DFT results

With HSE06 on r²SCAN+rVV10 geometries, we obtain for the SeMoS/SMoSe bilayer of Janus MoSSe in the AbA BcB configuration (1 GPa out-of-plane compression, bottom-to-top site notation, anions capitalized) (remark: not checked against measurements) a valence band edge E_v at the zone centre relative to the vacuum above the top surface of -5.024 eV, a contribution of layer 1 from the bottom to the valence band maximum of 47 %, a contribution of layer 2 from the bottom to the valence band maximum of 53 %, a vacuum-aligned CBM at K (top-side vacuum reference) of -3.722 eV, a wavefunction weight on layer 1 from the bottom at the conduction band edge E_c of 100 % and a wavefunction weight on layer 2 from the bottom at the conduction band edge E_c of 0.00 %. Calculations on N on Si's site near the interface of pseudomorphic Si0.75Ge0.25 on Si(001) (z = 7.9 Å into Si0.75Ge0.25, with z = 0 at interface 1, site surrounded by 1 Ge and 3 Si nearest neighbours) with HISS (remark: one site in one model; shallow levels aren't counted) yield a thermodynamically stable charge state for E_F at the Si0.75Ge0.25 valence band maximum of 1 e and a most stable defect charge when the Fermi energy is at the bottom of the Si0.75Ge0.25 conduction band of -1 e. Calculations on Mo(C6H6)2 adsorbed on the Mo(321) surface precovered with 10.8 × 10^14 NH/cm² (cell cross-section 1.67 nm^2) with optB88-vdW//rev-vdW-DF2 (remark: the same calculation in rev-vdW-DF2 missed its lab check on clean surfaces; an adsorbed state may be short-lived; it may split as it lands) yield a chemisorption or physisorption energy (negative if bound) of -0.75 eV. Calculations on an O self-interstitial complexed with La on the Al site in α-Al2O3 (#167) (lowest-energy structure taken separately for each charge) with hybrid DFT (HSE06) (remark: not checked against measurements) yield a (+1/0) defect level above the top of the valence band of 1.42 eV, a ∂(ε(+1/0) − E_VBM)/∂P of -3 meV/GPa and a pressure derivative of the (+1/0) level depth below the conduction-band minimum of 54 meV/GPa. Calculations on Pb on the Li site in ferroelectric LiNbO3 (#161) with r²SCAN with HSE06 band edges (remark: such peaks were too low in GaN) yield an emission maximum assuming radiative electron capture by a center of charge +2 of 1.74 eV. With rev-vdW-DF2, we obtain for HCO/Ir(211) precovered with hfac at a density of 1.6 nm⁻² (1.82 nm² cell, hfac: hexafluoroacetylacetonate) a q_ads (Bader) of -0.26 e, a change in surface work function after adsorption of -0.07 eV and a highest harmonic wavenumber of the adsorbate of 2903 cm-1. Calculations on the reaction Rh(cod)(Cp)* + H* → Rh(cod)* + CpH* on Rh(111) precovered with 10.2 H per nm² (1.57 nm² cell, cod: 1,5-cyclooctadiene) with harmonic transition-state theory on RPBE//rev-vdW-DF2 (remark: a lower path may have been missed; only an estimate, as no saddle converged; may be too fast, as any rise to the separated fragments isn't counted) yield a common logarithm of the rate constant of the forward reaction in s⁻¹ per site, at 200 °C and unit coverages of 5.4, a common logarithm of the rate constant of the forward reaction in s⁻¹ per site, at 300 °C and unit coverages of 6.7 and a common logarithm of the rate constant of the forward reaction in s⁻¹ per site, at 400 °C and unit coverages of 7.5. With DFT-PBEsol, we obtain for the band of the Si-O stretch of O bonded to Hf and Si (mixed with the symmetric Hf-O stretch of O bonded to Hf and Si; motion of the slab's own bonds; the higher in wavenumber of 2 such; one mode per cell) at the reacting site before the step (O)2HfCl2* + H2O → (O)2HfCl(OH)* + HCl (earlier: HfCl4 binds at O-H and loses Cl as HCl, then the grafted group loses Cl as HCl to another O-H) on amorphous SiO2 surface carrying 4.1 × 10¹⁴ OH/cm² (supercell cross-section 1.5 nm²) (remark: not checked against measurements; one small patch, and a learned potential made the glass; rough, from few k-points) an infrared intensity per cell, sum of the two in-plane polarizations of 290 km/mol. With RPBE//r²SCAN+rVV10, we obtain for the reaction Cu* + Br* + 2 CO(g) → Cu vacancy + CuBr(CO)2(g) at a top Cu atom (originally bonded to 3 Br) on CuBr (110) surface (1.78 nm^2 surface supercell) (remark: not checked against measurements; the whole slab distorted, so it may not be the real surface) an overall ΔE per removed atom of -0.60 eV. Calculations on Mg on Si's site next to interstitial F in 4H-SiC (P63mc) (on the quasi-cubic site of Si, net spin 2 μB at charge +1 and 1 μB at charge 0) with DD-r²SCAN (remark: the spin is unsure; such values missed their lab check) yield a classical (Franck-Condon) emission energy for radiative electron capture at charge +1 of 2.39 eV, a vertical defect-to-conduction-band transition energy, initial charge 0 of 3.23 eV, a vertical transition energy for radiative hole capture, initial charge state 0 of 0.27 eV and a vertical photoionization energy for hole emission from charge state +1 of 1.12 eV. With PBEsol ΔSCF on r²SCAN+rVV10 geometries, we obtain for a surface F atom (bonded to Hf; 1.8 Å below the adsorbate-free surface's top heavy atom) beside intact adsorbed Mo(CO)6 on F-terminated amorphous HfO2 (6.7 F nm⁻²) (adsorption density 0.84 nm⁻²) (remark: its lab check passed, but had no case like this; one small patch, and a learned potential made the glass; the surface is metastable, as it has a lower form) an E_B(F 1s) (adsorbate-free surface E_vac = 0, calibrated to one experimental line) of 690.26 eV. With DFT (r2SCAN), we obtain for B on the Mg site complexed with B on the Mg site in rocksalt MgO (charge +2, Ci symmetry, local vibrational mode: the 2nd highest of 8, shared by the defect's B and B) (remark: its lab check passed, but had no case like this) a vibrational isotope shift Δν in the harmonic approximation with both B atoms of the complex changed from ¹¹B to ¹⁰B of 43.8 cm-1.